DFT results

At the r2SCAN+rVV10 with HSE06 band edges level, Sn on As's site in In3AlAs4 in P-43m (an ordered alloy, with the pure elements as reservoirs) (remark: not checked against measurements) shows a defect formation energy E^f for a mid-gap Fermi level of 1.98 eV and a favoured charge state with the Fermi energy at the middle of the band gap of 0.00 e. At the rev-vdW-DF2 with HSE06 band edges level, Co at an interstitial site in 2H-WS₂ in #194 (chemical potentials referenced to the elemental phases) (remark: a lower state may be missing; not checked against measurements) shows a defect formation energy E^f for a mid-gap Fermi level of 1.41 eV and a favoured charge state with the Fermi energy at the middle of the band gap of -1 e.